DFT results

Task: estimate the r²SCAN result for an O atom (bonded to 2 Ga and 2 Zn; 3.80 Å from the defect) at an O vacancy (charge 0; the missing O was bonded to 2 In and 2 Zn; nearest metals In at 1.7 Å, Zn at 1.9 Å, In at 2.1 Å, Zn at 2.1 Å and Ga at 3.4 Å) in low-density a-InGaZnO4 model with ρ = 5.24 g·cm⁻³ (remark: not checked against measurements; a learned potential made the glass; with the core hole its sign may differ).
Answer: initial-state contribution to the O 1s binding energy shift from the average over O atoms in the defect-free film 0.76 eV and defect-induced initial-state shift in the O 1s binding energy of the same atom 0.06 eV